Formula & Space group & Case & Method & Remark & Result \\
\hline
reaction NbH3Cp2* → NbH3(Cp)* + (Cp)* on Si-terminated NbSi2(10-12) & - & - & RPBE//rev-vdW-DF2 & - & E$_{TS}$ − E$_{IS}$, with the adsorbed reactant as initial state 0.71 eV; apparent activation energy relative to the gas-phase reactant 0.56 eV \\
rutile TiO$_{2}$ & - & N in an interstitial position (N$_{\mathrm{i}}$) & DD-RSH-CAM & - & shortest N–O bond length, q = +3 1.22 Å; shortest N–O bond length, q = -1 1.39 Å; shortest N–Ti bond length, q = -3 1.96 Å \\
near-interface trivalent silicon (two N back bonds, one O back bond), Si$_{4}$O$_{5}$N$_{2}$ on Si(001) & - & 1.9 Å into the amorphous Si4O5N2 from interface 1, total charge 0, reaction: Si• + NH3 → Si-NH2 + H & r²SCAN+rVV10 & one path at one site in one model; the bonds that change differ from those named; the released atom ends up bonded, not free; not checked against measurements & backward barrier 1.15 eV \\
amorphous In-Ga-Zn-O (In:Ga:Zn = 2:1:2) & - & O atom (bonded to 1 In, 1 Ga and 1 Zn; 1.82 Å from the defect) at interstitial H (charge +1; as a hydroxyl; nearest metals In at 2.5 Å, Zn at 2.7 Å, In at 2.8 Å, Ga at 2.9 Å and In at 3.1 Å) & HSE06 on r²SCAN geometries & such values missed their lab check; a learned potential made the glass & ¹⁷O quadrupolar coupling constant C_Q 3.76 MHz \\
Ga+Ta co-substituted Hf$_{0.5}$Zr$_{0.5}$O$_{2}$ with the tetragonal P42/nmc structure (cation-site fractions: 6.25% Ga, 6.25% Ta) & - & stress-free, one quasi-random Hf14Zr14Ga2Ta2O64 cell & r²SCAN+rVV10 & the tetragonal cell is distorted, and is tetragonal only on average & mean net Bader charge of Ga 2.00 e; mean net Bader charge of Hf 2.73 e; mean net Bader charge of Zr 2.69 e; mean net Bader charge of Ta 3.04 e; mean net Bader charge of O -1.35 e \\
gas-phase reaction Al(N(CH3)2)Br2 → AlHBr2 + CH3NCH2 & - & - & ωB97M-V//PBE0-D3(BJ) & this method missed its lab check on main-group barriers; the saddle lies below the separated products & Eyring activation enthalpy at 298 K (single step) 164.8 kJ/mol \\
gaseous AlMe(NMe3) & - & name: methyl(trimethylamine)aluminium & ωB97X-D3(BJ) & - & Hirshfeld atomic charge of Al 0.03 e; Hirshfeld fragment charge of the CH3 ligand -0.27 e; Hirshfeld charge on the trimethylamine ligand 0.24 e \\
half-reaction [WO2(OH)(H2O)3]⁺(aq) + H⁺(aq) + e⁻ → [WO(OH)2(H2O)3]⁺(aq) & - & - & r²SCAN-D4/SMD//B3LYP-D4 with no outer waters & the same calculation in ωB97M-V/SMD missed its lab check; the method's mean absolute error on like measurements is 0.26 V & standard reduction potential vs. SHE -0.58 V \\
Al$_{2}$O$_{3}$ & R$\bar{3}$c, rhombohedral & corundum-type structure, in biaxial tension in (10-10), equal strains in the plane, free along its normal & DFT (r2SCAN) & past the first instability in r2SCAN & Al-O bond length (most elongated bond) under a biaxial strain of 9.4% 2.211 Å; Al-O bond length (most elongated bond) under a biaxial strain of 9.8% 2.229 Å; Al-O bond length (most elongated bond) under a biaxial strain of 10% 2.247 Å; Al-O bond length (most elongated bond) under a biaxial strain of 10.2% 2.280 Å; Al-O bond length (most elongated bond) under a biaxial strain of 10.5% 2.345 Å; Al-O bond length (most elongated bond) under a biaxial strain of 11% 2.492 Å \\
α-cristobalite SiO$_{2}$(101) surface with 4.9 single silanol groups per nm² & - & band of the O-H stretch of OH bonded to Si (the higher in wavenumber of 2 such; one mode per cell) at the reacting site before the step O-SiH2I* + H2O → O-SiH2(OH)* + HI (earlier: SiH2I2 binds at O-H and loses I as HI), 1.6 nm² cell & rev-vdW-DF2 & such values missed their lab check in r2SCAN+rVV10 & harmonic vibrational frequency 3708 cm-1 \\
AuAl & P2$_{1}$/m, monoclinic & 0.2 at.% excess Au, cell with β = 92° & RPBE + transition-state theory with r²SCAN vibrations & the same calculation in r2SCAN missed its lab check on diffusion in compounds; a lower path may exist & Arrhenius activation energy at 300 °C of the net-transport (not tracer) diffusivity of whole formula units (across (100)) 0.84 eV; log10 of the net-transport (not tracer) diffusivity of whole formula units in cm²/s at 100 °C (across (100)) -16.7; log10 of the net-transport (not tracer) diffusivity of whole formula units in cm²/s at 300 °C (across (100)) -12.5; log10 of the net-transport (not tracer) diffusivity of whole formula units in cm²/s at 400 °C (across (100)) -11.4 \\
2H-MoS$_{2}$ & - & H in an interstitial position (H$_{\mathrm{i}}$), 2H polytype, at the measured lattice, charge +1, C3v symmetry, atom: the defect's H, with 1 S as neighbours & DFT (r2SCAN) & - & on-site IFC along the stiffest principal axis (rest of the lattice fixed) 21.7 eV/Å²; on-site IFC (intermediate axis, other atoms fixed) 0.81 eV/Å²; minimum principal value of the onsite force-constant tensor Φ$_{ii}$ (all other atoms clamped) 0.74 eV/Å²; harmonic zero-point energy difference (H minus D) 59 meV \\
substitutional Sb on the B site (Sb_B) in freestanding monolayer h-BN & - & - & r²SCAN+rVV10 + SOC & the conduction band edge is a weakly bound state; such values missed their lab check & charge-state transition level (0/-) under the CBM 0.27 eV \\
aqueous-phase Si–Ge bond scission by HF$_{2}$⁻ in the Si(OSiH$_{3}$)$_{3}$-GeH$_{3}$ model cluster for SiGe under native oxide & - & 3 further explicit waters, etchant at 1 mol/L, associative path & r²SCAN-D4/SMD//B3LYP-D4 & this method missed its lab check; B3LYP-D4 and ωB97M-V disagree, so the saddle may be misplaced; ωB97M-V's barriers for Ge and SiGe are far above those from measured etch rates & free energy of activation ΔG$_{act}$ (25 °C, max. rise from reactants or any prior minimum) 55.5 kJ/mol; log10 of the Eyring rate constant per bond (s⁻¹) at 25 °C and 1 M etchant 3.1 \\
beta-Si$_{3}$N$_{4}$ & - & H–O complex (H$_{\mathrm{i}}$–O$_{\mathrm{i}}$), net spin 1 μB at charge -2 and 0 μB at charge -3, in a metastable form at charge -3 & DD-r²SCAN & one charge is never the lowest (negative U); the pair isn't bound at some charges & charge-state transition level (2-/3-) referenced to the VBM 6.38 eV; charge-state transition level (2-/3-) under the CBM 0.57 eV \\
gas-phase NiCl$_{2}$⁺ production via e⁻ + NiCl$_{2}$(AsH$_{3}$) → NiCl$_{2}$⁺ + AsH$_{3}$ + 2e⁻ & - & - & CCSD(T)//ωB97X-D3(BJ) & not checked against measurements; a ground state's spin is unsure & reaction threshold energy from thermochemistry at 0 K 12.20 eV \\